DFT results

β-silicon nitride, point defect $\mathrm{Pd_{Si}}$, charge -1, spin 3/2, about Cs symmetry, nucleus: N with 2 Si at 1.68 Å and 1 Pd at 2.03 Å, 2.03 Å from the atom with the most spin by PBEsol on HSE06 geometries (remark: the ground state is unsure) -> isotropic part of the nitrogen-14 hyperfine tensor 16.2 MHz, dipolar hyperfine coupling T of ¹⁴N (A∥ = A$_{iso}$ + 2T) 2.47 MHz, ¹⁴N nuclear quadrupole coupling constant -1.87 MHz, net spin within the atom's Voronoi cell 0.281 electrons
aluminum nitride, $\mathrm{Zr_{Al}}$-$\mathrm{V_{N}}$, charge +1, spin 1/2, about Cs symmetry, nucleus: N with 4 Al at 1.90 to 1.96 Å and 1 Zr at 2.79 Å, 2.79 Å from the atom with the most spin by HSE06 -> isotropic part of the nitrogen-14 hyperfine tensor 17.1 MHz, dipolar hyperfine coupling T of ¹⁴N (A∥ = A$_{iso}$ + 2T) 2.22 MHz, ¹⁴N nuclear quadrupole coupling constant 0.68 MHz, quadrupolar asymmetry parameter η$_Q$ 0.16, net spin within the atom's Voronoi cell 0.051 electrons, N$_s$↑ − N$_s$↓ in the atom's PAW sphere 0.006 electrons
gallium nitride, $\mathrm{Fe_{Ga}}$-$\mathrm{P_{N}}$, charge -1, spin 2, about Cs symmetry, nucleus: N with 4 Ga at 1.95 to 1.98 Å, 2.79 Å from the atom with the most spin by r2SCAN on HSE06 geometries (remark: in a test radical the isotropic part was over 25% off the all-electron value) -> isotropic part of the nitrogen-14 hyperfine tensor 4.32 MHz, dipolar hyperfine coupling T of ¹⁴N (A∥ = A$_{iso}$ + 2T) 0.41 MHz
cubic boron nitride, $\mathrm{C_{N}}$-$\mathrm{O_{N}}$, charge +1, spin 1/2, about C1 symmetry, nucleus: N with 4 B at 1.56 to 1.59 Å, 2.5 Å from the atom with the most spin by PBEsol on HSE06 geometries -> isotropic part of the nitrogen-14 hyperfine tensor 4.67 MHz, dipolar hyperfine coupling T of ¹⁴N (A∥ = A$_{iso}$ + 2T) 3.48 MHz, ¹⁴N nuclear quadrupole coupling constant 0.36 MHz, net spin within the atom's Voronoi cell 0.056 electrons
sinoite (disilicon dinitride oxide), $\mathrm{C_{N}}$-$\mathrm{N_{O}}$, charge -1, spin 1/2, about C1 symmetry, nucleus: N with 2 Si at 1.62 Å, part of the defect, 2.76 Å from the atom with the most spin by HSE06 -> isotropic part of the nitrogen-14 hyperfine tensor 28.5 MHz, dipolar hyperfine coupling T of ¹⁴N (A∥ = A$_{iso}$ + 2T) 4.31 MHz, ¹⁴N nuclear quadrupole coupling constant 0.87 MHz, quadrupolar asymmetry parameter η$_Q$ 0.85, net spin within the atom's Voronoi cell 0.089 electrons, N$_s$↑ − N$_s$↓ in the atom's PAW sphere 0.011 electrons
monoclinic zirconia, $\mathrm{Ga_{Zr}}$-$\mathrm{N_{O}}$, charge +3, spin 1/2, on the O site with 3 Zr at a mean 2.09 Å, about C1 symmetry, nucleus: N with 2 O at 1.29 to 1.35 Å, 1 Ga at 1.94 Å and 1 Zr at 2.79 Å, part of the defect and with the most spin by HSE06 -> isotropic part of the nitrogen-14 hyperfine tensor 43.0 MHz, dipolar hyperfine coupling T of ¹⁴N (A∥ = A$_{iso}$ + 2T) 32.3 MHz, ¹⁴N nuclear quadrupole coupling constant 4.44 MHz, quadrupolar asymmetry parameter η$_Q$ 0.33, net spin within the atom's Voronoi cell 0.536 electrons, N$_s$↑ − N$_s$↓ in the atom's PAW sphere 0.021 electrons